{"formula": "Ba4Sr3MgGe4", "sg": "Pm", "case": "+2.25% biaxial strain in the (001) plane, other dimensions held", "xc": "MACE-MPA-0+D3(BJ) (machine-learned potential)", "strain energy Es [meV per atom]": 7.100, "average in-plane normal stress (+ tensile, − compressive) [GPa]": 1.443}
{"formula": "rhombohedral BiAlO3", "case": "+2% biaxial strain in the (10-10) plane", "xc": "r²SCAN", "strain energy Es [meV per atom]": 6.064, "average in-plane normal stress (+ tensile, − compressive) [GPa]": 4.434}
{"formula": "CuAg5", "sg": "Cmmm", "case": "+3% biaxial strain in the (001) plane", "xc": "r²SCAN", "strain energy Es [meV per atom]": 4.439, "average in-plane normal stress (+ tensile, − compressive) [GPa]": 1.248}
{"formula": "CoPt", "sg": "P-3m1", "case": "+1% biaxial strain in the (0001) plane, other dimensions held", "xc": "EAM (force field)", "strain energy Es [meV per atom]": 4.328, "average in-plane normal stress (+ tensile, − compressive) [GPa]": 5.246}
{"formula": "V5Pd", "sg": "C2/m", "case": "-1.5% biaxial strain in the (001) plane", "xc": "MEAM (force field)", "remark": "doubtful: it relaxed to a cell whose proportions differ from the given one's by over 8%", "strain energy Es [meV per atom]": 4.705, "average in-plane normal stress (+ tensile, − compressive) [GPa]": -3.633}
{"formula": "PtCoCu6", "sg": "P4/mmm", "case": "+2.4% biaxial strain in the (001) plane, other dimensions held", "xc": "EAM (force field)", "strain energy Es [meV per atom]": 11.33, "average in-plane normal stress (+ tensile, − compressive) [GPa]": 5.857}
{"formula": "BaBi2HfO6", "sg": "R3", "case": "+0.75% shear strain between [0001] and [1-100]", "xc": "GGA-PBEsol", "strain energy Es [meV per atom]": 0.070, "shear component of the stress tensor [GPa]": 0.195}
{"formula": "In3GaSe4", "sg": "R3m", "case": "+1% biaxial strain in the (0001) plane", "xc": "PET-MAD-S 1.6+D3(BJ) (machine-learned potential)", "strain energy Es [meV per atom]": 1.448, "average in-plane normal stress (+ tensile, − compressive) [GPa]": 0.844}
{"formula": "HfIr5Al4", "sg": "P4/mmm", "case": "+0.75% uniaxial strain along [001]", "xc": "PET-OMat-S (machine-learned potential)", "strain energy Es [meV per atom]": 0.699, "uniaxial tensile stress (negative in compression) [GPa]": 2.082}
{"formula": "Hg5SeTe4", "sg": "I-4m2", "case": "+3.6% shear strain between [001] and [110]", "xc": "LDA", "strain energy Es [meV per atom]": 2.733, "shear component of the stress tensor [GPa]": 0.750}
{"formula": "In4PbGe3Te4", "sg": "Pm", "case": "+0.75% biaxial strain in the (001) plane", "xc": "r²SCAN+rVV10", "strain energy Es [meV per atom]": 0.893, "average in-plane normal stress (+ tensile, − compressive) [GPa]": 0.478}
{"formula": "TlPtBiO6", "sg": "P312", "case": "+1.6% biaxial strain in the (10-10) plane, other dimensions held", "xc": "PET-MAD-S 1.6 (machine-learned potential)", "strain energy Es [meV per atom]": 5.745, "average in-plane normal stress (+ tensile, − compressive) [GPa]": 4.140}
{"formula": "WTiSn2Se8", "sg": "C2/m", "case": "-1% biaxial strain in the (001) plane", "xc": "MACE-MPA-0 (machine-learned potential)", "strain energy Es [meV per atom]": 0.944, "average in-plane normal stress (+ tensile, − compressive) [GPa]": -0.589}
{"formula": "CsYHgSe3", "sg": "Cmcm", "case": "-0.75% uniaxial strain along [010]", "xc": "PET-OMAD-S+D3(BJ) (machine-learned potential)", "strain energy Es [meV per atom]": 0.159, "uniaxial tensile stress (negative in compression) [GPa]": -0.235}
{"formula": "spinel ZnTi2O4", "case": "-1% biaxial strain in the (111) plane", "xc": "PET-MAD-S 1.6 (machine-learned potential)", "strain energy Es [meV per atom]": 1.520, "average in-plane normal stress (+ tensile, − compressive) [GPa]": -2.241}
{"formula": "In8As7Sb", "sg": "P-4m2", "case": "+3.6% biaxial strain in the (001) plane", "xc": "r²SCAN", "remark": "doubtful", "strain energy Es [meV per atom]": 15.60}